Simulation summary

Hf$_2$NiRuSb$_2$ in I$\bar{4}$2d | r2SCAN | principal EFG component V$_{zz}$ at the Sb site -6.92 ×10²¹ V/m² | EFG asymmetry parameter η at the Sb site 0.99 | modulus of the antimony nuclear quadrupole coupling e²Qq/h 90.9 MHz | frequency of the uppermost Sb NQR line 24.1 MHz
Sr$_2$CoPtO$_6$ in P$\bar{1}$ | r2SCAN+U | principal EFG component V$_{zz}$ at the Sr site -3.04 ×10²¹ V/m² | EFG asymmetry parameter η at the Sr site 0.60 | modulus of the strontium nuclear quadrupole coupling e²Qq/h 22.4 MHz | frequency of the uppermost Sr NQR line 3.63 MHz | principal EFG component V$_{zz}$ at the Co site 14.6 ×10²¹ V/m² | EFG asymmetry parameter η at the Co site 0.08
Mg14SnSb in P-6m2 | r2SCAN | principal EFG component V$_{zz}$ at the Sb site 7.07 ×10²¹ V/m² | EFG asymmetry parameter η at the Sb site 0.00 | modulus of the antimony nuclear quadrupole coupling e²Qq/h 92.9 MHz | frequency of the uppermost Sb NQR line 27.9 MHz
Cs3Mg2CdF9 in P-3m1 | r2SCAN | principal EFG component V$_{zz}$ at the Mg site 0.067 ×10²¹ V/m² | EFG asymmetry parameter η at the Mg site 0.00 | modulus of the magnesium nuclear quadrupole coupling e²Qq/h 0.320 MHz | frequency of the uppermost Mg NQR line 0.096 MHz | principal EFG component V$_{zz}$ at the Cd site -0.97 ×10²¹ V/m² | EFG asymmetry parameter η at the Cd site 0.00
Ni$_2$RuCu in P4/mmm | r2SCAN | principal EFG component V$_{zz}$ at the Ni site -0.68 ×10²¹ V/m² | EFG asymmetry parameter η at the Ni site 0.00 | modulus of the nickel nuclear quadrupole coupling e²Qq/h 2.66 MHz | frequency of the uppermost Ni NQR line 1.33 MHz | principal EFG component V$_{zz}$ at the Ru site -1.30 ×10²¹ V/m² | EFG asymmetry parameter η at the Ru site 0.00
C$_{13}$H$_{11}$ClN$_2$O$_2$ in P$\bar{1}$ | r2SCAN+rVV10 | principal EFG component V$_{zz}$ at the Cl site 2.77 ×10²¹ V/m² | EFG asymmetry parameter η at the Cl site 0.41 | modulus of the chlorine nuclear quadrupole coupling e²Qq/h 5.48 MHz | frequency of the uppermost Cl NQR line 2.81 MHz
TlLaOSe in C2/m | r2SCAN+rVV10 | principal EFG component V$_{zz}$ at the Tl site -13.3 ×10²¹ V/m² | EFG asymmetry parameter η at the Tl site 0.62 | principal EFG component V$_{zz}$ at the La site 6.97 ×10²¹ V/m² | EFG asymmetry parameter η at the La site 0.01 | modulus of the lanthanum nuclear quadrupole coupling e²Qq/h 34.7 MHz | frequency of the uppermost La NQR line 7.44 MHz
Na$_2$LiAlH$_6$ in R$\bar{3}$ | r2SCAN | principal EFG component V$_{zz}$ at the Na site 0.30 ×10²¹ V/m² | EFG asymmetry parameter η at the Na site 0.00 | modulus of the sodium nuclear quadrupole coupling e²Qq/h 0.744 MHz | frequency of the uppermost Na NQR line 0.372 MHz | principal EFG component V$_{zz}$ at the Li site 0.01 ×10²¹ V/m² | EFG asymmetry parameter η at the Li site 0.00
HfTiMn in Imma | r2SCAN | principal EFG component V$_{zz}$ at the Hf site 4.73 ×10²¹ V/m² | EFG asymmetry parameter η at the Hf site 0.50 | modulus of the hafnium nuclear quadrupole coupling e²Qq/h 386 MHz | frequency of the uppermost Hf NQR line 80.5 MHz | principal EFG component V$_{zz}$ at the Ti site 1.05 ×10²¹ V/m² | EFG asymmetry parameter η at the Ti site 0.25
ZnGaON in Pca2$_1$ | r2SCAN | principal EFG component V$_{zz}$ at the N site -0.74 ×10²¹ V/m² | EFG asymmetry parameter η at the N site 0.09 | modulus of the nitrogen nuclear quadrupole coupling e²Qq/h 0.364 MHz | frequency of the uppermost N NQR line 0.281 MHz
CaY$_2$Cu$_2$AgIn$_3$ in Amm2 | r2SCAN | principal EFG component V$_{zz}$ at the Cu site 4.31 ×10²¹ V/m² | EFG asymmetry parameter η at the Cu site 0.10 | modulus of the copper nuclear quadrupole coupling e²Qq/h 22.9 MHz | frequency of the uppermost Cu NQR line 11.5 MHz | principal EFG component V$_{zz}$ at the Ag site 3.93 ×10²¹ V/m² | EFG asymmetry parameter η at the Ag site 0.34
DyMn$_6$Ge$_6$ in P6/mmm | r2SCAN | principal EFG component V$_{zz}$ at the Mn site -4.21 ×10²¹ V/m² | EFG asymmetry parameter η at the Mn site 0.73 | modulus of the manganese nuclear quadrupole coupling e²Qq/h 33.6 MHz | frequency of the uppermost Mn NQR line 9.29 MHz
YCuSi in I41md | r2SCAN | principal EFG component V$_{zz}$ at the Y site 0.55 ×10²¹ V/m² | EFG asymmetry parameter η at the Y site 0.33 | principal EFG component V$_{zz}$ at the Cu site 4.81 ×10²¹ V/m² | EFG asymmetry parameter η at the Cu site 0.15 | modulus of the copper nuclear quadrupole coupling e²Qq/h 25.6 MHz | frequency of the uppermost Cu NQR line 12.8 MHz
NaMgBeF$_5$ in C2/c | r2SCAN | principal EFG component V$_{zz}$ at the Na site 1.64 ×10²¹ V/m² | EFG asymmetry parameter η at the Na site 0.86 | modulus of the sodium nuclear quadrupole coupling e²Qq/h 4.12 MHz | frequency of the uppermost Na NQR line 2.30 MHz | principal EFG component V$_{zz}$ at the Mg site -2.14 ×10²¹ V/m² | EFG asymmetry parameter η at the Mg site 0.14
BaIrPdGe$_2$ in I$\bar{4}$m2 | r2SCAN | principal EFG component V$_{zz}$ at the Ba site -9.28 ×10²¹ V/m² | EFG asymmetry parameter η at the Ba site 0.00 | modulus of the barium nuclear quadrupole coupling e²Qq/h 52.9 MHz | frequency of the uppermost Ba NQR line 26.5 MHz | principal EFG component V$_{zz}$ at the Pd site 4.29 ×10²¹ V/m² | EFG asymmetry parameter η at the Pd site 0.00
Hg3UF6 in P-31m, trigonal | r2SCAN+rVV10 | principal EFG component V$_{zz}$ at the F site 3.98 ×10²¹ V/m² | EFG asymmetry parameter η at the F site 0.35
Sc$_2$Rh$_4$ZnIn in R$\bar{3}$m | r2SCAN | principal EFG component V$_{zz}$ at the Sc site 0.16 ×10²¹ V/m² | EFG asymmetry parameter η at the Sc site 0.00 | modulus of the scandium nuclear quadrupole coupling e²Qq/h 0.828 MHz | frequency of the uppermost Sc NQR line 0.177 MHz | principal EFG component V$_{zz}$ at the Zn site -0.64 ×10²¹ V/m² | EFG asymmetry parameter η at the Zn site 0.00
Sr$_2$CrUO$_6$ in P2$_1$/c | r2SCAN+U | principal EFG component V$_{zz}$ at the Sr site -4.19 ×10²¹ V/m² | EFG asymmetry parameter η at the Sr site 0.54 | modulus of the strontium nuclear quadrupole coupling e²Qq/h 30.9 MHz | frequency of the uppermost Sr NQR line 5.03 MHz | principal EFG component V$_{zz}$ at the Cr site -0.143 ×10²¹ V/m² | EFG asymmetry parameter η at the Cr site 0.51
Ti$_2$Cu$_3$Si in P6$_3$/mmc | r2SCAN | principal EFG component V$_{zz}$ at the Ti site -1.05 ×10²¹ V/m² | EFG asymmetry parameter η at the Ti site 0.00 | modulus of the titanium nuclear quadrupole coupling e²Qq/h 6.29 MHz | frequency of the uppermost Ti NQR line 1.35 MHz | principal EFG component V$_{zz}$ at the Cu site 1.85 ×10²¹ V/m² | EFG asymmetry parameter η at the Cu site 0.16
RbIn$_5$I$_6$ in C2/m | r2SCAN+rVV10 | principal EFG component V$_{zz}$ at the Rb site -0.58 ×10²¹ V/m² | EFG asymmetry parameter η at the Rb site 0.35 | modulus of the rubidium nuclear quadrupole coupling e²Qq/h 1.87 MHz | frequency of the uppermost Rb NQR line 0.955 MHz
LiTl$_2$V$_3$F$_{12}$ in R$\bar{3}$m | r2SCAN+U | principal EFG component V$_{zz}$ at the V site 6.71 ×10²¹ V/m² | EFG asymmetry parameter η at the V site 0.95 | modulus of the vanadium nuclear quadrupole coupling e²Qq/h 8.44 MHz | frequency of the uppermost V NQR line 1.64 MHz
K$_2$AgCl$_3$F in Immm | r2SCAN+rVV10 | principal EFG component V$_{zz}$ at the K site -0.23 ×10²¹ V/m² | EFG asymmetry parameter η at the K site 0.62 | modulus of the potassium nuclear quadrupole coupling e²Qq/h 0.338 MHz | frequency of the uppermost K NQR line 0.179 MHz | principal EFG component V$_{zz}$ at the Ag site 6.98 ×10²¹ V/m² | EFG asymmetry parameter η at the Ag site 0.66
Ti$_5$MoIr$_4$ in P4/mmm | r2SCAN | principal EFG component V$_{zz}$ at the Mo site 8.51 ×10²¹ V/m² | EFG asymmetry parameter η at the Mo site 0.00 | modulus of the molybdenum nuclear quadrupole coupling e²Qq/h 4.53 MHz | frequency of the uppermost Mo NQR line 1.36 MHz
K$_3$Ac$_2$NpTe$_6$ in C2/m | r2SCAN+rVV10 | principal EFG component V$_{zz}$ at the Ac site 4.66 ×10²¹ V/m² | EFG asymmetry parameter η at the Ac site 0.30